Simulation summary

Pca2₁ ZrO2 with 3.12% Sr on cation sites, compensated by vacancies on 1.56% of O sites, clamped to the polar phase's (001) plane at 0% biaxial strain, in its own lowest orientation, one quasi-random Zr31SrO63 cell by r2SCAN+rVV10 -> Q_Bader(Sr), mean 1.59 e, Q_Bader(Zr), mean 2.69 e, Q_Bader(O), mean -1.35 e